Crystal, Symmetry, Case, Method, Remark, Result
SSeTeZn3, No. 156, -0.75% biaxial strain in the (0001) plane, Stillinger-Weber (force field), -, strain energy Es 1.595 meV per atom; average in-plane stress (tensile positive) -1.454 GPa
hexagonal GaS, -, +1.6% biaxial strain in the (0001) plane, PBE+D3(BJ), -, strain energy Es 4.130 meV per atom; average in-plane stress (tensile positive) 2.026 GPa
FH2La, No. 191, +1.6% uniaxial strain along [11-20], GGA-PBEsol, -, "strain energy Es 1.144 meV per atom; uniaxial stress (+ tensile, − compressive) 1.543 GPa"
24R-CSi, -, +2.4% biaxial strain in the (10-10) plane, MEAM (force field), -, strain energy Es 16.99 meV per atom; average in-plane stress (tensile positive) 10.66 GPa
wurtzite CdS, -, +6.75% shear strain between [0001] and [1-100], Stillinger-Weber (force field), -, strain energy Es 13.72 meV per atom; τ_shear 2.606 GPa
WSeTe, P63mc, -2.25% biaxial strain in the (0001) plane, PBE+D3(BJ), -, strain energy Es 14.19 meV per atom; average in-plane stress (tensile positive) -4.803 GPa
CrMnSi2, P21, +1% uniaxial strain along [010], SevenNet-l3i5 (machine-learned potential), -, "strain energy Es 0.739 meV per atom; uniaxial stress (+ tensile, − compressive) 1.974 GPa"
Ag2BaSe2, No. 139, "+2% biaxial strain in the (001) plane, other dimensions held", SevenNet-0 (machine-learned potential), -, strain energy Es 5.978 meV per atom; average in-plane stress (tensile positive) 1.793 GPa
O2Ti-II, No. 60, +1.2% biaxial strain in the (010) plane, PET-OMat-S (machine-learned potential), -, strain energy Es 3.416 meV per atom; average in-plane stress (tensile positive) 4.336 GPa
Au3Be3HgMn, No. 146, -1.5% biaxial strain in the (0001) plane, PET-OMat-S (machine-learned potential), -, strain energy Es 3.504 meV per atom; average in-plane stress (tensile positive) -2.539 GPa
ordered Ge1.5Si1.5N4, No. 166, +1% biaxial strain in the (0001) plane, SevenNet-0 (machine-learned potential), -, strain energy Es 3.737 meV per atom; average in-plane stress (tensile positive) 6.128 GPa
GdO4Ta, No. 13, +4.5% biaxial strain in the (100) plane, SevenNet-l3i5 (machine-learned potential), -, strain energy Es 30.76 meV per atom; average in-plane stress (tensile positive) 7.104 GPa
Hf3Zr2C5, C2/m, +0.8% uniaxial strain along [001], PET-OMat-S (machine-learned potential), -, "strain energy Es 0.948 meV per atom; uniaxial stress (+ tensile, − compressive) 2.969 GPa"
GaO6Sc3, No. 146, +3.6% uniaxial strain along [1-100], DFT-LDA, -, "strain energy Es 9.313 meV per atom; uniaxial stress (+ tensile, − compressive) 7.836 GPa"
beta-Ga2O3, No. 12, +1% biaxial strain in the (001) plane, MACE-MPA-0 (machine-learned potential), -, strain energy Es 2.109 meV per atom; average in-plane stress (tensile positive) 3.061 GPa
orthorhombic tridymite (O2Si), No. 20, -2% biaxial strain in the (001) plane, PET-MAD-S 1.6 (machine-learned potential), -, strain energy Es 3.245 meV per atom; average in-plane stress (tensile positive) -1.583 GPa
SSeSnZn, -, "sheet, -2% uniaxial strain in its plane, at right angles to a shortest lattice vector", GGA-PBEsol, -, strain energy Es 0.526 meV per atom; uniaxial stress (tension positive) -0.156 N/m
Tl3NbSe4, I-43m, +1% biaxial strain in the (110) plane, GGA-PBE, -, strain energy Es 0.414 meV per atom; average in-plane stress (tensile positive) 0.231 GPa
ordered TiGa0.5Al0.5, No. 65, +0.75% uniaxial strain along [010], PET-OMat-S (machine-learned potential), -, "strain energy Es 0.323 meV per atom; uniaxial stress (+ tensile, − compressive) 0.889 GPa"
Hf2S3Se, -, "sheet, +3% uniaxial strain in its plane, at right angles to a shortest lattice vector", GGA-PBE, -, strain energy Es 7.692 meV per atom; uniaxial stress (tension positive) 2.133 N/m
ordered Sn0.25Si0.75O2, No. 65, -2.4% uniaxial strain along [001], DFT-LDA, -, "strain energy Es 8.717 meV per atom; uniaxial stress (+ tensile, − compressive) -13.41 GPa"
Mo2S4SeTeW, -, "sheet, -1.5% biaxial strain in its plane", PET-OMAD-S (machine-learned potential), -, strain energy Es 6.352 meV per atom; average in-plane stress (tensile positive) -2.355 N/m
HgCd3S2Se2, P3m1, +1% biaxial strain in the (0001) plane, r²SCAN, -, strain energy Es 1.268 meV per atom; average in-plane stress (tensile positive) 0.864 GPa
ClFPb, No. 194, -0.5% uniaxial strain along [0001], PET-MAD-S 1.6 (machine-learned potential), -, "strain energy Es 0.057 meV per atom; uniaxial stress (+ tensile, − compressive) -0.175 GPa"
α-MnS, Fm-3m, -1.2% biaxial strain in the (001) plane, MACE-MPA-0 (machine-learned potential), not the ground state, strain energy Es 1.975 meV per atom; average in-plane stress (tensile positive) -1.640 GPa
MgLa2O4, I4/mmm, "+1.6% biaxial strain in the (001) plane, other dimensions held", GGA-PBEsol, -, strain energy Es 6.406 meV per atom; average in-plane stress (tensile positive) 4.643 GPa
BaO8SrW2, No. 82, "+2.25% biaxial strain in the (001) plane, other dimensions held", PET-OMat-S (machine-learned potential), -, strain energy Es 6.936 meV per atom; average in-plane stress (tensile positive) 2.788 GPa
ordered Ti0.5Zr0.5S2, No. 156, -1.5% uniaxial strain along [11-20], PET-MAD-S 1.6+D3(BJ) (machine-learned potential), -, "strain energy Es 1.928 meV per atom; uniaxial stress (+ tensile, − compressive) -1.967 GPa"
ordered Si0.5Ge0.5, No. 187, +1% uniaxial strain along [11-20], GGA-PBEsol, -, "strain energy Es 0.943 meV per atom; uniaxial stress (+ tensile, − compressive) 1.490 GPa"
AgCl2Li, No. 166, -0.8% uniaxial strain along [1-100], GGA-PBEsol, -, "strain energy Es 0.129 meV per atom; uniaxial stress (+ tensile, − compressive) -0.242 GPa"
ordered Mo0.5W0.5N, No. 164, "-3.6% uniaxial strain along [0001], other dimensions held", PET-OMAD-S (machine-learned potential), -, "strain energy Es 28.82 meV per atom; uniaxial stress (+ tensile, − compressive) -27.47 GPa"
ordered Mg0.5Zn0.5O, No. 123, "-2.4% uniaxial strain along [110], other dimensions held", GGA-PBE, -, "strain energy Es 5.099 meV per atom; uniaxial stress (+ tensile, − compressive) -6.803 GPa"